First-principles data

Formula; Space group; Case; Method; Remark; Result
nickel disilicide (NiSi2); Fm-3m, #225; C_i; DFT (PBEsol); "not checked against measurements; the real crystal may never be dilute in its defects"; "E_f − E_f,min for C sites, Ni-rich limit bounded by zero native defect formation energy 0.06 eV; E_f − E_f,min for C sites, Si-rich limit bounded by zero native defect formation energy 1.48 eV; formation energy relative to the most stable C site, at the midpoint of the chemical potential range 0.77 eV"
the gas-phase dissociative electron attachment e⁻ + SeBr2 → SeBr + Br⁻; -; -; r2SCAN-D4//ωB97X-D3(BJ); not checked against measurements; thermodynamic threshold energy at 0 K -1.27 eV
F_O defect in a-In-Ga-Zn-O with a cation ratio of In:Ga:Zn = 2:2:1; -; O site with d(O–Ga) = 1.86 Å and d(O–In) = 2.09, 2.23 Å in the defect-free cell, εF at CBM, μ = ½E(F2) and ½E(O2); r2SCAN meta-GGA; "a learned potential made the glass; not checked against measurements; one site in one model"; energy required to form the defect in charge state +1 -1.27 eV
one Ni atom on free-standing pristine monolayer 1H-WS2; -; at the transition state for passing through; r2SCAN+rVV10; -; "vertical distance from the sheet midplane 0.00 Å; Bader charge of Ni 0.12 e; local magnetic moment on the Ni atom from Hirshfeld partitioning 0.00 μB; total magnetic moment 0 μB; nearest-neighbor Ni–W distance 2.19 Å; nearest-neighbor Ni–S distance 2.41 Å"
gas-phase reaction [BCl3]2 → 2 BCl3; -; -; ωB97M-V//PBE0-D3(BJ); "not checked against measurements; the dimer is a loose pair"; "dissociation enthalpy at 298 K 8.8 kJ mol⁻¹; Gibbs free energy change of the reaction at 298 K and 1 bar -28 kJ mol⁻¹; Gibbs free energy change of the reaction at 500 K and 1 bar -59 kJ mol⁻¹; Gibbs free energy change of the reaction at 700 K and 1 bar -90 kJ mol⁻¹"
gaseous CrBr2; -; name: chromium dibromide; ωB97M-V//ωB97X-D3(BJ); not checked against measurements; "adiabatic ionization energy (AIE) 9.57 eV; vertical electron affinity 2.40 eV; AEA 2.75 eV; first VDE of the corresponding monoanion 2.84 eV"
amorphous InGaZnO_x (In/Ga/Zn molar ratio 4/1/1); -; In atom (bonded to 5 O at 2.04 to 2.30 Å), undefected host, quenched structure no. 2; LAK on r2SCAN geometries; "such values missed their lab check, which had only other elements; a learned potential made the glass"; C_Q(¹¹⁵In) 334 MHz
gas-phase dissociative ionization e⁻ + phenol → OPh⁺ + H + 2 e⁻; -; -; PBE0-D3(BJ)//ωB97X-D3(BJ); -; thermodynamic threshold energy at 0 K 12.26 eV
gaseous NEtMe; -; name: ethylmethylaminyl radical; binary-encounter-Bethe (BEB) theory on Hartree-Fock orbitals with an ωB97M-V threshold; not checked against measurements; "Maxwellian EII rate coefficient at kT_e = 2 eV 1.5e-16 m³/s; Maxwellian EII rate coefficient at kT_e = 3 eV 1.4e-15 m³/s; Maxwellian EII rate coefficient at kT_e = 5 eV 1e-14 m³/s; Maxwellian EII rate coefficient at kT_e = 10 eV 6.1e-14 m³/s"
germanium (Ge); -; O_i–F_i pair, at the measured lattice, charge +1, atom: F with 2 Ge at 1.88 to 1.99 Å, part of the defect; r2SCAN ΔSCF; "such values missed their lab check, which had only other elements; one k-point can split like atoms by about 0.3 eV"; "F 1s core-level binding energy shift relative to interstitial F in charge state -1 3.75 eV; initial-state contribution to the F 1s core-level shift relative to interstitial F in charge state -1 3.38 eV; final-state component of the F 1s CLS (vs. F_i with q = -1) 0.37 eV"
InGaZnO4 in a low-density amorphous state at 5.24 g/cm³; -; "O atom (neighbours Ga at 2.00 Å (which has 5 O), Zn at 2.03 Å (5 O), Zn at 2.08 Å (4 O), In at 2.10 Å (4 O); 2.91 Å from the defect) at an O vacancy (charge +2; the missing O was bonded to 1 In, 1 Ga and 1 Zn; nearest metals In at 2.6 Å, Zn at 2.9 Å and Zn at 3.4 Å)"; HSE06 ΔSCF on r2SCAN geometries; "not checked against measurements; a learned potential made the glass; includes a lasting rearrangement of the glass; without the cell's charged background, about 0.2 eV higher per unit of positive charge"; oxygen 1s core-level binding energy minus its mean value in the film without defects 0.67 eV
monoclinic gallium oxide; -; Pt_Ga, octahedrally coordinated Ga site, q = +1, defect density 1e20 cm⁻³, without phonon-carrier scattering; r2SCAN + T-matrix and Boltzmann transport; "this method missed its lab check on dopants that give free carriers; the defect's scattering is probably a little low"; "average rate of phonon scattering by defects at 1.5 THz 2.0 ns⁻¹; average rate of phonon scattering by defects at 2 THz 7.1 ns⁻¹; average rate of phonon scattering by defects at 3 THz 23 ns⁻¹; average rate of phonon scattering by defects at 4 THz 41 ns⁻¹; average rate of phonon scattering by defects at 6 THz 46 ns⁻¹"
clean Ta(110); -; ordered monolayer of the thiol C2H6S (R-SH → RS* + ½ H2, R = ethyl), molecular coverage 5.21 nm⁻², 2 per periodic cell; BEEF-vdW on rev-vdW-DF2 geometries; not checked against measurements; "ΔE_rxn per molecule (vs uncoated surface + gas, negative if favourable) -2.36 eV; WF of the uncoated surface 5.01 eV"
the reaction SiF2I2* → SiFI2* + F* on Si-terminated C54-TiSi2(111); -; -; harmonic transition-state theory on rev-vdW-DF2; "this method missed its lab check on barriers; a lower path, on which other bonds change too, may exist; only an estimate, as no saddle converged"; "log10 k_fwd (s⁻¹) at 200 °C 6.1; log10 k_fwd (s⁻¹) at 300 °C 7.4; log10 k_fwd (s⁻¹) at 400 °C 8.3; log₁₀(k_−1/s⁻¹), reverse step, per site with θ = 1 for each reacting adsorbate, T = 300 °C 1.7; base-10 logarithm of the reactive sticking coefficient at 300 °C -6.0"
the reaction Mo((CH3)3CN)2(N(CH3)2)2* → Mo((CH3)3CN)2(N(CH3)2)* + N(CH3)2* on Mo(110); -; -; harmonic transition-state theory on r2SCAN+rVV10//rev-vdW-DF2; the same calculation in rev-vdW-DF2 missed its lab check on barriers; "log10 k_fwd (s⁻¹) at 200 °C 5.5; log10 k_fwd (s⁻¹) at 300 °C 6.8; log10 k_fwd (s⁻¹) at 400 °C 7.8; log₁₀(k_−1/s⁻¹), reverse step, per site with θ = 1 for each reacting adsorbate, T = 300 °C -4.5; base-10 logarithm of the reactive sticking coefficient at 300 °C 0.0"
4H-silicon carbide; -; Co_Si, h configuration on the Si sublattice, M(q = 0) = 3 μ_B, M(q = -1) = 4 μ_B, with the q = 0 state metastable; r2SCAN meta-GGA; "the spin is unsure; a lower electronic state was found; such energies were too low in their lab check"; "Eem for electron capture at q = 0 (vertical, if radiative) 1.49 eV; Franck-Condon photoionization energy for electron release from charge -1 2.06 eV; vertical emission energy for radiative capture of a hole by the defect in charge state -1 0.55 eV; vertical absorption energy for exciting a valence band electron to the defect at charge 0 1.12 eV"
gas-phase reaction Al(N(CH3)2)(C2H5)2 → AlH(C2H5)2 + CH3NCH2; -; -; PBE0-D3(BJ); "the same calculation in ωB97M-V missed its lab check on main-group barriers; the saddle lies below the separated products"; "transition-state enthalpy relative to reactants at 298 K, one step 153.6 kJ mol⁻¹; transition-state entropy relative to reactants at 298 K and 1 bar, one step -11 J/(mol K)"
amorphous InGaZnO_x (In/Ga/Zn molar ratio 3/2/1); -; O atom (bonded to 2 In and 1 Ga at 1.86 to 2.11 Å) (the higher in coupling of 2 such), undefected host, quenched structure no. 2; LAK on r2SCAN geometries; "such values missed their lab check; a learned potential made the glass"; ¹⁷O C_Q 5.08 MHz
amorphous HfO2 surface bearing 6.7 OH groups per nm²; -; "reaction O-[C3H9Si]* + MoO2Cl2 → O-MoOCl2(O[C3H9Si])* at a full inhibitor layer of (dimethylamino)trimethylsilane (bound by SiMe3(NMe2) + H* → SiC3H9* + C2H7N; 2.5 per nm²), less one molecule per cell,, 1.19 nm² of surface per supercell"; HSE06-D3(BJ)//r2SCAN+rVV10; "not checked against measurements; one patch of a glass that a learned potential made"; "transition-state energy relative to the separated reactants 0.50 eV; energy barrier with respect to the adsorbed state 2.24 eV; reaction energy to the adsorbed products, relative to the separated reactants -1.56 eV"
gaseous MoO2ClI⁻; -; doublet, anion of: chloroiododioxomolybdenum; ωB97X-D3(BJ); -; "Hirshfeld charge on Mo 0.60 e; q_Hirshfeld per O atom -0.45 e; Hirshfeld charge on Cl -0.36 e; Hirshfeld charge on I -0.35 e; Hirshfeld Nα − Nβ for the Mo atom 0.78; integrated spin density on each O atom (Hirshfeld partitioning) 0.03"
perovskite compound CaTiO3; -; (001) film, 0% biaxial epitaxial strain, Pnma, apc ≤ bpc; r2SCAN+rVV10; "this method missed its lab check; r2SCAN+rVV10 missed a lab check of how strain shifts anatase's soft mode"; "a-axis soft-mode frequency 70 cm⁻¹; soft phonon frequency for polarization along b 67 cm⁻¹; soft-mode wavenumber along c 67 cm⁻¹; ratio of the soft-mode dielectric strength to the ionic permittivity along a 0.75; ratio of the soft-mode dielectric strength to the ionic permittivity along b 0.27; fractional soft-mode contribution to ε_ion along c 0.80"
gas-phase dissociative ionization e⁻ + AlHEt → AlEt⁺ + H + 2 e⁻; -; -; r2SCAN-D4//ωB97X-D3(BJ); not checked against measurements; thermodynamic threshold energy at 0 K 9.50 eV
the gas-phase reaction SbCl2(OSiMe3) → SbCl2 + OSiMe3; -; -; r2SCAN-D4//PBE0-D3(BJ); not checked against measurements; DH_298 (bond dissociation enthalpy) 357.8 kJ mol⁻¹
polar orthorhombic (Pca21) ZrO2 with Lu on 6.25% of the cation sites and Nb on 6.25% of the cation sites; -; stress-free, one quasi-random Zr28Lu2Nb2O64 cell, uniform polarization reversal with the polar and spacer layers swapping roles; r2SCAN+rVV10; "this method missed its lab check; another path to the same state is lower; real films switch at far lower fields"; "intrinsic coercive field for forward switching, from the steepest slope of the energy path 14.5 MV/cm; ideal coercive field from the steepest point of the switching energy profile, backward 14.6 MV/cm"
reaction TaFCl(g) → TaCl(g) + F(g); -; -; CCSD(T)//ωB97X-D3(BJ); "not checked against measurements; includes a large, rough spin-orbit shift; a ground state's spin is unsure"; BDE(0 K) 6.57 eV
gas-phase dissociative ionization e⁻ + TeCl(NMe2) → Te(NMe2) + Cl⁺ + 2 e⁻; -; -; B2GP-PLYP-D3(BJ)//ωB97X-D3(BJ); not checked against measurements; thermodynamic threshold energy at 0 K 15.56 eV
N2/Ru(0001) adsorption system; -; -; RPBE//rev-vdW-DF2; the same calculation in rev-vdW-DF2 missed its lab check on binding energies; "harmonic free energy of adsorption at 10 Pa and 200 °C 0.79 eV; harmonic free energy of adsorption at 10 Pa and 300 °C 1.01 eV; harmonic free energy of adsorption at 10 Pa and 400 °C 1.23 eV"
amorphous SiO2 with 4.1 OH per nm²; -; "reaction [C2H3O2]* + TiCl4 → Cl* + [C2H3O2]TiCl3 at a full inhibitor layer of acetic acid (bound by AcOH + OH* → C2H3O2* + H2O; 3.4 per nm²), 1.45 nm² cell"; r2SCAN+rVV10; "not checked against measurements; one patch of a glass that a learned potential made; the separated products may be too high; the slab has a lower form"; ΔE, separated reactants → separated products 0.27 eV
TaC; Fm-3m; randomly placed S atoms on C sites, 2.9 per 100 lattice sites, or 6% of the C sites; DFT (PBEsol); -; "ρ_calc 14.3 g cm⁻³; relative volume difference from the pristine crystal with the same number of sites (uncertain by 0.5 percentage points or more) 2.6 %"
a-Ga-Zn-O (cation ratio Ga:Zn = 5:1); -; "O atom (of a hydroxyl; neighbours Ga at 1.96 Å (which has 5 O), Ga at 2.02 Å (5 O), Ga at 2.30 Å (5 O); H at 0.974 Å; 0.97 Å from the defect) at interstitial H (charge -1; as a hydroxyl; nearest metals Ga at 2.5 Å, Ga at 2.6 Å, Ga at 2.6 Å, Ga at 2.7 Å and Ga at 2.8 Å)"; r2SCAN ΔSCF; "a learned potential made the glass; metals trap two of the electrons, and in HSE06 such forms are almost never as stable as charge +1; without the cell's charged background, about 0.2 eV higher per unit of positive charge"; oxygen 1s core-level binding energy minus its mean value in the film without defects 1.69 eV
tantalum disilicide (TaSi2); P6222, #180; Cu_Ta; r2SCAN meta-GGA; not checked against measurements; Cu impurity formation energy, referenced to bulk Cu and bulk Ta 3.38 eV
one In atom on free-standing monolayer graphene with three missing atoms forming a trivacancy; -; -; r2SCAN+rVV10; "not checked against measurements; a trap on the path costs more to leave; leaving the opening costs more"; barrier to cross the sheet from its landing position 0.51 eV